DFT results

Calculations on Ta3Nb3Mo2 (R-3m) with SOGGA yield a calculated band gap Eg of 0.00 eV.